Task: estimate the DFT (r2SCAN) result for an In atom (bonded to 5 O; 3.22 Å from the defect) at an O vacancy holding one H (charge -1; as H on metal; the missing O was bonded to 4 In; nearest metals In at 2.2 Å, In at 2.4 Å, In at 2.5 Å, In at 2.6 Å and In at 2.6 Å) in amorphous indium gallium zinc oxide with an atomic ratio of In:Ga:Zn = 10:1:1 (remark: such values missed their lab check, which had only other elements; a learned potential made the glass; it may ionize in a larger cell; metals trap two of the electrons, and in HSE06 such forms are almost never as stable as charge +1).
Answer: ¹¹⁵In NQCC (C_Q) 376 MHz and quadrupolar asymmetry parameter η_Q 0.20